DFT results

LC-ωPBE-D3(BJ)/SMD//B3LYP-D4 run on Si(OSiH₃)₂(CH₃)-OSiH₃ + H2O reaction (aqueous, HF-assisted, Si-O cleavage, low-k OSG cluster model), 3 additional explicit water molecules, 1 M etchant, direct pathway without adduct formation (remark: this method missed its lab check) finished: Gibbs energy barrier at 25 °C (largest rise from the reactants or any minimum reached first) = 100.6 kJ/mol, log10 of the Eyring rate per bond in s⁻¹ (25 °C, 1 mol/L of etchant) = -4.8
LC-ωPBE-D3(BJ)/SMD//B3LYP-D4 run on hydrolysis of Si(NH₂)₃–NHCH₃ (a cluster mimicking SiCN) at the Si–N bond promoted by H₃PO₄(aq), explicit solvation by 3 further H2O, 1 mol dm⁻³ etchant, associative mechanism as an alternative to the lowest route found (remark: this method missed its lab check; ωB97M-V's Si-N barriers are far below those from measured etch rates) finished: Gibbs energy barrier at 25 °C (largest rise from the reactants or any minimum reached first) = 54.6 kJ/mol
ωB97M-V/C-PCM//B3LYP-D4 run on Ge-H cleavage reaction between F⁻(aq) and the Ge(SiH₃)₂(OH)-H cluster model of SiGe, with 3 extra explicit water molecules and 1 M etchant, via an associative route (remark: this method missed its lab check; ωB97M-V's barriers for Ge and SiGe are far above those from measured etch rates) finished: Gibbs energy barrier at 25 °C (largest rise from the reactants or any minimum reached first) = 134.5 kJ/mol, log10 of the Eyring rate per bond in s⁻¹ (25 °C, 1 mol/L of etchant) = -10.8
LC-ωPBE-D3(BJ)/SMD//B3LYP-D4 run on aqueous-phase hydrolysis of the Sn-O linkage by H₃O⁺ in the Sn(OH)₂F-OSn(OH)₃ cluster representing SnO₂, extra explicit H2O: 3, etchant: 1 mol/L, reaction type: hydrolysis (remark: this method missed its lab check; the metal has fewer neighbors than in many solids, so may react far more easily than its film; the metal may hold too few waters; ωB97M-V's barriers on metals are below measured ones; forms with a further bridge, which can be much lower, were left out) finished: Gibbs energy barrier at 25 °C (largest rise from the reactants or any minimum reached first) = 44.1 kJ/mol, log10 of the Eyring rate per bond in s⁻¹ (25 °C, 1 mol/L of etchant) = 5.1
LC-ωPBE-D3(BJ)/SMD//B3LYP-D4 run on the aqueous cleavage of the Mo-O bond of MoO2(OH)-OMoO2OH (a cluster model of MoO3) by water (helped by NH3), 3 further explicit waters, etchant at 1 mol/L, hydrolysis (remark: this method missed its lab check; the metal has fewer neighbors than in many solids, so may react far more easily than its film; the metal may hold too few waters; ωB97M-V's barriers on metals are below measured ones; forms with a further bridge, which can be much lower, were left out) finished: Gibbs energy barrier at 25 °C (largest rise from the reactants or any minimum reached first) = 36.3 kJ/mol, log10 of the Eyring rate per bond in s⁻¹ (25 °C, 1 mol/L of etchant) = 6.4
PBE0-D3(BJ)/SMD//B3LYP-D4 run on aqueous oxidation of the Si-Si bond of Si(SiH3)(OH)2-SiH3 (a cluster model of silicon) by H2O2 with H3O⁺, 1 mol dm⁻³ preassociated etchant, 3 further water molecules treated explicitly, oxidation in more than one elementary step (remark: this method missed its lab check) finished: Gibbs energy barrier at 25 °C (largest rise from the reactants or any minimum reached first) = 79.0 kJ/mol, log10 of the Eyring rate per bond in s⁻¹ (25 °C, 1 mol/L of preassociated etchant) = -1.0
LC-ωPBE-D3(BJ)/SMD//B3LYP-D4 run on aqueous cleavage of the Si-Si bond of SiH2(OH)-SiH2PH2 (a cluster model of phosphorus-doped silicon) by HF, with 3 extra explicit water molecules and 1 M etchant, via an associative route (remark: this method missed its lab check) finished: Gibbs energy barrier at 25 °C (largest rise from the reactants or any minimum reached first) = 101.7 kJ/mol, log10 of the Eyring rate per bond in s⁻¹ (25 °C, 1 mol/L of etchant) = -5.0
ωB97M-V/SMD//B3LYP-D4 run on the aqueous cleavage of the Ge-H bond of Ge(GeH3)2(OH)-H (a cluster model of germanium) by OH⁻, 3 further explicit waters, etchant at 1 mol/L, associative path (remark: this method missed its lab check; rough, as its top isn't a saddle; ωB97M-V's barriers for Ge and SiGe are far above those from measured etch rates) finished: Gibbs energy barrier at 25 °C (largest rise from the reactants or any minimum reached first) = 98.5 kJ/mol, log10 of the Eyring rate per bond in s⁻¹ (25 °C, 1 mol/L of etchant) = -4.5, log10 of the second-order Eyring rate constant per bond in L mol⁻¹ s⁻¹ (25 °C, dilute limit) = -4.5
ωB97M-V/C-PCM//B3LYP-D4 run on aqueous cleavage of the Ge-S bond of Ge(OH)3-SGeH3 (a cluster model of sulfur-passivated germanium) by HF, with 3 extra explicit water molecules and 1 M etchant, via an associative route (remark: this method missed its lab check; a lower path may exist) finished: Gibbs energy barrier at 25 °C (largest rise from the reactants or any minimum reached first) = 72.1 kJ/mol, log10 of the Eyring rate per bond in s⁻¹ (25 °C, 1 mol/L of etchant) = 0.2
LC-ωPBE-D3(BJ)/SMD//B3LYP-D4 run on the aqueous cleavage of the Si-N bond of Si(OH)3-NHSi(OH)3 (a cluster model of silicon nitride) by H3PO4, 3 further explicit waters, etchant at 1 mol/L, associative path (remark: this method missed its lab check; ωB97M-V's Si-N barriers are far below those from measured etch rates) finished: Gibbs energy barrier at 25 °C (largest rise from the reactants or any minimum reached first) = 37.1 kJ/mol, log10 of the Eyring rate per bond in s⁻¹ (25 °C, 1 mol/L of etchant) = 6.3
PBE0-D3(BJ)/SMD//B3LYP-D4 run on oxidation of the Ge–Te bond in the GeTe cluster model GeH₂(OH)-TeGeH₃ by H₂O₂ in aqueous solution, stepwise oxidation mechanism, 3 additional explicit waters, etchant concentration 1 mol/L (remark: this method missed its lab check; B3LYP-D4 and ωB97M-V disagree, so the saddle may be misplaced) finished: Gibbs energy barrier at 25 °C (largest rise from the reactants or any minimum reached first) = 92.8 kJ/mol, log10 of the Eyring rate per bond in s⁻¹ (25 °C, 1 mol/L of etchant) = -3.5
r2SCAN-D4/SMD//B3LYP-D4 run on the aqueous cleavage of the Zr-N bond of ZrF3-NHZr(OH)3 (a cluster model of the oxidised surface of a nitride of Zr) by acid hydrolysis with H3O⁺, 3 further explicit waters, etchant at 1 mol/L, hydrolysis (remark: this method missed its lab check; the metal has fewer neighbors than in many solids, so may react far more easily than its film; the metal may hold too few waters; ωB97M-V's barriers on metals are below measured ones; forms with a further bridge, which can be much lower, were left out) finished: Gibbs energy barrier at 25 °C (largest rise from the reactants or any minimum reached first) = 52.6 kJ/mol, log10 of the Eyring rate per bond in s⁻¹ (25 °C, 1 mol/L of etchant) = 3.6
ωB97M-V/C-PCM//B3LYP-D4 run on aqueous SiF₃-OSi(OSiH₃)₃ + F⁻ reaction (Si–O cleavage, SiO₂ cluster model), with 3 extra explicit water molecules and 1 M etchant, via an associative route (remark: this method missed its lab check) finished: Gibbs energy barrier at 25 °C (largest rise from the reactants or any minimum reached first) = 43.1 kJ/mol, log10 of the Eyring rate per bond in s⁻¹ (25 °C, 1 mol/L of etchant) = 5.2
ωB97M-V/SMD//B3LYP-D4 run on the aqueous cleavage of the Zr-O bond of Zr(OH)2F-OZr(OH)3 (a cluster model of ZrO2) by HF, 3 further explicit waters, etchant at 1 mol/L, an alternative to the lowest path found, a path on which the metal first binds the new group (remark: this method missed its lab check; the metal has fewer neighbors than in many solids, so may react far more easily than its film; the metal may hold too few waters; ωB97M-V's barriers on metals are below measured ones; forms with a further bridge, which can be much lower, were left out) finished: Gibbs energy barrier at 25 °C (largest rise from the reactants or any minimum reached first) = 50.5 kJ/mol
ωB97M-V/C-PCM//B3LYP-D4 run on Si-Si bond cleavage in Si(SiH₃)₂(OH)-SiH₃ (a cluster model of silicon) by H₃PO₄ in aqueous solution, 3 additional explicit water molecules, 1 M etchant, direct pathway without adduct formation (remark: this method missed its lab check) finished: Gibbs energy barrier at 25 °C (largest rise from the reactants or any minimum reached first) = 127.6 kJ/mol, log10 of the Eyring rate per bond in s⁻¹ (25 °C, 1 mol/L of etchant) = -9.6
ωB97M-V/C-PCM//B3LYP-D4 run on Si-N bond breaking in silicon nitride (modeled by the cluster Si(OH)₃-N(SiH₃)₂) by an aqueous F⁻/NH₄⁺ etchant, 3 extra explicit H2O, [preassociated etchant] = 1 M, associative mechanism (remark: this method missed its lab check; ωB97M-V's Si-N barriers are far below those from measured etch rates) finished: Gibbs energy barrier at 25 °C (largest rise from the reactants or any minimum reached first) = 53.8 kJ/mol, log10 of the Eyring rate per bond in s⁻¹ (25 °C, 1 mol/L of preassociated etchant) = 3.4
LC-ωPBE-D3(BJ)/SMD//B3LYP-D4 run on the aqueous cleavage of the Ge-O bond of Ge(OH)3-OGe(OH)3 (a cluster model of GeO2) by H2SO4, 3 further explicit waters, etchant at 1 mol/L, its parts already together, associative path (remark: this method missed its lab check) finished: Gibbs energy barrier at 25 °C (largest rise from the reactants or any minimum reached first) = 39.5 kJ/mol, log10 of the Eyring rate per bond in s⁻¹ (25 °C, 1 mol/L of preassociated etchant) = 5.9
r2SCAN-D4/SMD//B3LYP-D4 run on hydrolysis of Si(OH)F₂–OSiH₃ (a cluster mimicking SiO₂) at the Si–O bond promoted by H₂SO₄(aq), 3 extra explicit H2O, [preassociated etchant] = 1 M, associative mechanism (remark: this method missed its lab check) finished: Gibbs energy barrier at 25 °C (largest rise from the reactants or any minimum reached first) = 50.2 kJ/mol, log10 of the Eyring rate per bond in s⁻¹ (25 °C, 1 mol/L of preassociated etchant) = 4.0
ωB97M-V/SMD//B3LYP-D4 run on Si-N bond breaking by H2O (aqueous, Si3N4 cluster model Si(NHSiH₃)₂F-NHSiH₃), associative mechanism in pure water, 3 extra explicit H2O, alternative to the lowest-energy path found (remark: this method missed its lab check; ωB97M-V's Si-N barriers are far below those from measured etch rates) finished: Gibbs energy barrier at 25 °C (largest rise from the reactants or any minimum reached first) = 70.5 kJ/mol
ωB97M-V/C-PCM//B3LYP-D4 run on the aqueous cleavage of the Si-N bond of SiF3-N(SiH3)2 (a cluster model of silicon nitride) by water (helped by H3PO4), 3 further explicit waters, etchant at 1 mol/L, associative path (remark: this method missed its lab check; a lower path may exist; ωB97M-V's Si-N barriers are far below those from measured etch rates) finished: Gibbs energy barrier at 25 °C (largest rise from the reactants or any minimum reached first) = 45.3 kJ/mol, log10 of the Eyring rate per bond in s⁻¹ (25 °C, 1 mol/L of etchant) = 4.8
ωB97M-V/C-PCM//B3LYP-D4 run on aqueous Si-Si bond oxidation reaction Si(OH)₃-SiH₃ + Cl₂ (cluster model of silicon), oxidation in a single elementary step, 1 molar etchant, 3 more waters included explicitly (remark: this method missed its lab check) finished: Gibbs energy barrier at 25 °C (largest rise from the reactants or any minimum reached first) = 85.1 kJ/mol, log10 of the Eyring rate per bond in s⁻¹ (25 °C, 1 mol/L of etchant) = -2.1
LC-ωPBE-D3(BJ)/SMD//B3LYP-D4 run on wet-etch step in which HF in water breaks the In-As bond of the InAs cluster model In(OH)₂(H₂O)-AsH₂, with 3 more explicit water molecules and 1 mol dm⁻³ etchant, entering group attaches to the metal first, not the most favourable route found (remark: this method missed its lab check; the metal has fewer neighbors than in many solids, so may react far more easily than its film; the metal may hold too few waters; ωB97M-V's barriers on metals are below measured ones) finished: Gibbs energy barrier at 25 °C (largest rise from the reactants or any minimum reached first) = 83.2 kJ/mol
LC-ωPBE-D3(BJ)/SMD//B3LYP-D4 run on hydrolysis of Si(OSiH₃)(OH)₂–OSiH₃ (a cluster mimicking SiO₂) at the Si–O bond promoted by H₂SO₄(aq), 3 extra explicit H2O, [preassociated etchant] = 1 M, associative mechanism (remark: this method missed its lab check) finished: Gibbs energy barrier at 25 °C (largest rise from the reactants or any minimum reached first) = 72.4 kJ/mol, log10 of the Eyring rate per bond in s⁻¹ (25 °C, 1 mol/L of preassociated etchant) = 0.1
PBE0-D3(BJ)/SMD//B3LYP-D4 run on wet-etch step in which NH₃ in water breaks the W-O bond of the WO₃ cluster model WO₂(OH)-OWO₂OH, 3 extra explicit H2O, [etchant] = 1 M, incoming ligand coordinates to the metal first (remark: this method missed its lab check; the metal has fewer neighbors than in many solids, so may react far more easily than its film; the metal may hold too few waters; ωB97M-V's barriers on metals are below measured ones; forms with a further bridge, which can be much lower, were left out) finished: Gibbs energy barrier at 25 °C (largest rise from the reactants or any minimum reached first) = 77.0 kJ/mol, log10 of the Eyring rate per bond in s⁻¹ (25 °C, 1 mol/L of etchant) = -0.7